Computed values

- gas-phase reaction GaMe2(OEt) → GaHMe2 + MeCHO: transition-state theory on CCSD(T)//PBE0-D3(BJ) (remark: not checked against measurements; the saddle lies below the separated products) log10 of the high-pressure rate constant in s⁻¹ (200 °C) -2.1, log10 of the high-pressure rate constant in s⁻¹ (300 °C) 0.6, log10 of the high-pressure rate constant in s⁻¹ (400 °C) 2.5
- the reaction TaCl5* + AlCl2* → TaCl4* + AlCl3* on Al-terminated Al3Ta(110): harmonic transition-state theory on r2SCAN+rVV10//rev-vdW-DF2 (remark: the same calculation in rev-vdW-DF2 missed its lab check on barriers; the program warned about an electronic state) log10 of the backward rate constant in s⁻¹ (300 °C, per site at unit coverages) -0.3
- 4H-SiC in P63mc, interstitial Au: HSE06 hybrid DFT (remark: a lower state may be missing; a further charge may be stable; this method missed its lab check) lowest stable charge -1 e
- CH$_3$C(O)$_2$CHC(CH$_3$)O(ad) → acac(ad) + O(ad) on ruthenium (10$\bar{1}$1), acac: acetylacetonate: rev-vdW-DF2 (remark: not checked against measurements) reaction energy (each species adsorbed separately) -1.02 eV
- Ru/o-Hf$_{0.5}$Zr$_{0.5}$O$_2$/Ru stack in short circuit ((111)-oriented Pca2_1 film, (0001)-oriented metal), 10 cation planes thick, ordered alloy, hcp Ru strained to fit the film, abrupt single-domain model, polarization counted from cubic fluorite: TASK on r2SCAN+rVV10 geometries (remark: the same calculation in HSE06 missed its lab check) electron barrier (interface that the polarization points away from) 2.19 eV, electron barrier (interface that the polarization points toward) 2.44 eV, hole barrier (interface that the polarization points away from) 3.13 eV, hole barrier (interface that the polarization points toward) 2.88 eV
- the reaction CCHC* → CHC* + C* on Ir(111): r2SCAN+rVV10//rev-vdW-DF2 (remark: not checked against measurements) reaction energy (each species adsorbed separately) -0.05 eV
- CF$_3$SH⁻(g, loosely bound complex) → CF$_3$⁻(g) + SH(g), parent molecule: trifluoromethanethiol: ωB97M-V//ωB97X-D3(BJ) (remark: not checked against measurements) dissociation energy at 0 K 2.27 eV
- W(110) (clean surface), surface W atom (bonded to H and 10 W; level with the adsorbate-free surface's top heavy atom; one of 3 alike) beside reacted HF (split into F (on W) and H (on W)), coverage 0.88 per nm²: RPBE ΔSCF on r2SCAN+rVV10 geometries (remark: its lab check passed, but had no case like this; other products may be lower) core-level W 4f7/2 binding energy (from the Fermi level, calibrated to one measured line) 31.21 eV, core-level W 4f7/2 binding-energy shift (relative to the substrate's own line) -0.18 eV
- AlN(0001), with NH2 on three in four of the top Al atoms and NH3 on the rest, HfI4 adsorbed, 1.00 nm² cell: transition-state theory on rev-vdW-DF2//r2SCAN+rVV10 (remark: not checked against measurements; the polar slab has an unscreened field) Arrhenius activation energy of molecular desorption (250 °C) 1.20 eV, log10 of the rate constant of molecular desorption in s⁻¹ (150 °C) 5.1, log10 of the rate constant of molecular desorption in s⁻¹ (250 °C) 7.8, log10 of the rate constant of molecular desorption in s⁻¹ (350 °C) 9.7, log10 of the rate constant of molecular desorption in s⁻¹ (450 °C) 11.0
- gaseous SiCl2(SMe2), name: dichloro(dimethyl sulfide)silicon: ωB97X-D3(BJ) zero-point energy 2.227 eV
- gas-phase ligand exchange Mo(N(CH3)2)4 + BH3 → MoH(N(CH3)2)3 + BH2N(CH3)2: transition-state theory with Eckart tunneling on ωB97M-V//ωB97X-D3(BJ) (remark: not checked against measurements; in ωB97M-V at 300 °C it's limited by collisions, so only an upper bound; needs a change of spin, so may be far slower; overstated, as the saddle lies below the reactants) log10 of the reaction probability per collision (100 °C, singlet path, high-pressure limit) 0.0, log10 of the reaction probability per collision (200 °C, singlet path, high-pressure limit) 0.0, log10 of the reaction probability per collision (300 °C, singlet path, high-pressure limit) 0.0, log10 of the reaction probability per collision (400 °C, singlet path, high-pressure limit) 0.0
- an isolated pair of neutral Cs and Hg atoms, lowest electronic state found, relative to the separate atoms: scalar-relativistic r2SCAN (remark: not checked against measurements) interaction energy (1.5 Å apart) 48.57 eV, interaction energy (1.6 Å apart) 33.80 eV, interaction energy (1.8 Å apart) 16.93 eV, interaction energy (2 Å apart) 8.862 eV, interaction energy (2.2 Å apart) 4.813 eV, interaction energy (2.4 Å apart) 2.680 eV